Computed values

According to DFT (PBEsol), a (10-10) film of CrIr5 (about 12 Å thick ({11-20} on the underlying hexagonal axes), with Rh for the outermost Ir) has a density of states within about 0.2 eV of the Fermi level of 1.191 states/eV per atom.
According to DFT (PBEsol), a (10-10) slab of Sr3InO (No. 194) (d_slab = 12.6 Å) has a density of states within about 0.2 eV of the Fermi level of 0.825 states/eV per atom.